With HISS, we obtain for oxygen vacancy in low-density amorphous InGaZnO4 (5.53 g/cm³) (structure 5, 168 atoms per cell, E_F = E_C, μ = ½E(O2)) (remark: a learned potential made the glass; not checked against measurements; corrected for the glass's own relaxation) a formation energy of the most stable site plus percolation barrier for migration, charge +2 of 5.01 eV. Calculations on an O vacancy in amorphous In-Ga oxide (In:Ga = 1:2) (180-atom sample no. 6, Fermi level at the conduction band minimum, against ½O2) with r²SCAN (remark: a learned potential made the glass; not checked against measurements; corrected for the glass's own relaxation) yield a formation energy of the most stable site plus percolation barrier for migration, charge +2 of 3.94 eV.